Simulation summary

hybrid DFT (HSE06) run on ordered Cd0.75Zn0.25Te [Pm], neutral Te vacancy (V_Te) (site 3 of 4), vs. pure elements, 32 atoms/cell (remark: doubtful: it includes the strain energy of another functional's geometry) finished: defect formation energy = 2.89 eV
DFT (r2SCAN) run on CaGeSeO6 [P312], (11-20) facet, t_film = 4.9 Å finished: ionization potential (IP) = 6.77 eV
DFT (r2SCAN) run on double perovskite Sr2YTaO6 finished: lattice parameter a = 5.807 Å, lattice constant b = 5.884 Å, length of lattice vector c = 10.07 Å
hybrid DFT (HSE06) run on LiFeTi2O6 [R3] (remark: not the ground state) finished: calculated Eg = 3.67 eV
PET-MAD-S 1.6 (machine-learned potential) run on Ta2NbVW2Mo2 [Cmcm] finished: vt (polycrystal) = 2.210 km/s, θD^el = 291.0 K
hybrid DFT (HSE06) run on Mg2Pd5Au5 [C2/m], neutral Mg-on-Pd antisite (Mg_Pd) (next to 6 Au, 2 Mg and 4 Pd), vs. pure elements, 36 atoms/cell (remark: doubtful: it includes the strain energy of another functional's geometry) finished: defect formation energy = -1.05 eV
DFT-PBEsol run on Pb3Ga3Ge2SbO14 [P321], Cu at the Pb position (Cu_Pb), substitution level 1/6 finished: ΔE_sub = 2.83 eV
DFT (LDA) run on LaScRhSi2 [I-4m2], (100) facet, t_film = 8.3 Å (remark: doubtful: it includes the strain energy of another functional's geometry) finished: surface energy per unit area = 1.72 J/m^2
GAM run on Ru2PtAl3 [Cmmm], Zn at the Al position (Zn_Al) (14-fold site), substitution level 1/12 (remark: doubtful: it includes the strain energy of another functional's geometry) finished: ΔE_sub = 1.49 eV
DFT-PBEsol run on SrPtSb [P-6m2] finished: electronic density of states near the Fermi level (within about 0.2 eV) = 0.480 states/eV per atom, average Fermi velocity = 6.188 10⁵ m/s
HSEsol run on Ca2Cu4AlGe3 [C222] finished: electronic density of states near the Fermi level (within about 0.4 eV) = 0.322 states/eV per atom
PET-OMAD-S (machine-learned potential) run on Cu3Si [Pm-3m], (111) facet, t_film = 10.4 Å finished: surface energy per unit area = 1.17 J/m^2
HISS run on AuBiO2, (001) film, thickness ≈ 12 Å, indices referred to the ordered cell, Y substituted for the outermost Bi finished: calculated lowest direct bandgap = 3.537 eV
DFT-PBEsol run on CrAu8Ag2 [P-1], (001) facet, t_film = 7.6 Å (remark: not the ground state) finished: vacuum work function = 4.87 eV
r2SCAN+rVV10 run on ordered Sn0.25Ge0.75 [R3m], neutral Sn self-interstitial (Sn_i), supercell size: 32 atoms finished: electronic density of states near the Fermi level (within about 0.4 eV) = 0.146 states/eV per atom
MACE-MPA-0 (machine-learned potential) run on Ta2SnO6 [C2/m], (110) facet, t_film = 7.1 Å (remark: doubtful: the cells may differ in a second way, such as a distortion that only some of them made, so their differences needn't come from the stated change) finished: surface energy per unit area = 0.53 J/m^2